DFT results

## In4AlGaP2As4 [Cm]
DFT (PBEsol) results
bulk modulus: 63 GPa

## Ti₃Ta₂NbV₃Ru₃ [No. 35]
DFT (PBEsol) results
bulk modulus: 208 GPa

## AlPSiS [No. 156]
rev-vdW-DF2 results
bulk modulus: 37 GPa

## Cd₃Zn₃Se₂Te₄ [No. 8]
Stillinger-Weber (force field) results
bulk modulus: 56 GPa

## La₂Ni₃Ge [No. 187]
DFT (PBEsol) results
bulk modulus: 97 GPa

## LiZnP [No. 186]
DFT (PBEsol) results
bulk modulus: 73 GPa

## ZrCu₂Sn [No. 225]
vdW-DF-C09 results
bulk modulus: 136 GPa

## NbPd6Zn [P4/mmm]
DFT (PBEsol) results
bulk modulus: 201 GPa

## SrHN [I4mm]
PET-OMAD-S (machine-learned potential) results
bulk modulus: 60 GPa

## Y₄LiZn [No. 123]
DFT (PBEsol) results
bulk modulus: 43 GPa

## Hf₂TiCN₂ [No. 44]
DFT (PBEsol) results
bulk modulus: 269 GPa

## AlSnS₂ [No. 166]
DFT (PBEsol) results
bulk modulus: 70 GPa